NpFr3F6 (C2/m) by r²SCAN+U => cell volume per atom 26.7 Å³/atom